Calculated properties

Sn-for-In substitution with H introduced near the bixbyite In2O3(001)/amorphous Al2O3 heterointerface, located in bixbyite-type In2O3 at a distance of 0.9 Å from interface 1 / DFT (r2SCAN) (remark: one site in one model; a metastable level in HSE06; the passivant doesn't stay bonded at the defect; its depth differs with its charge; the same calculation in HSE06 missed its lab check) / +1/0 ionization level above the VBM of bixbyite In2O3 0.67 eV